{"compound": "CaAl4O7", "space_group": "C2/c", "system": "O 1s core electrons", "method": "HSE", "binding energy relative to the valence band maximum [eV]": 527.48}
{"compound": "HgBeTe2", "space_group": "Pna21", "method": "r2SCAN+rVV10 and r2SCAN", "remark": "signs depend on the cell's orientation", "e15 coefficient [C/m2]": 0.07, "e24 coefficient [C/m2]": 0.09, "e31 coefficient [C/m2]": 0.06, "e32 coefficient [C/m2]": 0.05, "e33 coefficient [C/m2]": 0.01}
{"compound": "Ge5Se4S", "space_group": "C2/m", "method": "r²SCAN", "volume [Å³/atom]": 21.7}
{"compound": "Ni2In3", "space_group": "P-3m1", "method": "r²SCAN", "thermal pressure coefficient along the a axis at 300 K [MPa/K]": 4.7, "compressive thermal stress along b per unit temperature rise in a fixed cell at 300 K [MPa/K]": 4.7, "c-axis thermal pressure coefficient at 300 K [MPa/K]": 4.3}
{"compound": "Rb2PtAs2", "space_group": "Cmcm", "system": "p-type transport", "method": "r2SCAN+SOC", "remark": "The undoped crystal's own electrons and holes change the coefficient by 10 μV/K or more up to 10¹⁹ per cm³ at 600 K and up to 10²⁰ at 900 K, and the second set's often at heavier doping and lower temperature too. Those values, of which some even have their sign reversed, hang on the gap, and on giving electrons and holes the same relaxation time. r2SCAN usually makes a gap too narrow. HSE06 gives these bands a gap of 1.15 eV", "absolute Seebeck coefficient S(T = 600 K) at doping level N = 1e+18 cm⁻³ [μV K⁻¹]": 166, "absolute Seebeck coefficient S(T = 600 K) at doping level N = 1e+19 cm⁻³ [μV K⁻¹]": 455, "absolute Seebeck coefficient S(T = 600 K) at doping level N = 1e+20 cm⁻³ [μV K⁻¹]": 282, "absolute Seebeck coefficient S(T = 600 K) at doping level N = 1e+21 cm⁻³ [μV K⁻¹]": 67}
{"compound": "Al2GeO4", "space_group": "Ama2", "method": "r²SCAN", "Al-projected mean phonon frequency [cm⁻¹]": 476, "Ge-projected mean phonon frequency [cm⁻¹]": 184, "O-projected mean phonon frequency [cm⁻¹]": 477}
{"compound": "CsTmCoS3", "space_group": "Cmcm", "method": "r2SCAN+rVV10", "Cs-projected mean phonon frequency [cm⁻¹]": 61, "Tm-projected mean phonon frequency [cm⁻¹]": 105, "Co-projected mean phonon frequency [cm⁻¹]": 177, "S-projected mean phonon frequency [cm⁻¹]": 241}
{"compound": "Y3TaO7", "space_group": "C2221", "system": "holes", "method": "HSE06+SOC", "absolute Seebeck coefficient S(T = 600 K) at doping level N = 1e+18 cm⁻³ [μV K⁻¹]": 689, "absolute Seebeck coefficient S(T = 600 K) at doping level N = 1e+19 cm⁻³ [μV K⁻¹]": 491, "absolute Seebeck coefficient S(T = 600 K) at doping level N = 1e+20 cm⁻³ [μV K⁻¹]": 297, "absolute Seebeck coefficient S(T = 600 K) at doping level N = 1e+21 cm⁻³ [μV K⁻¹]": 132}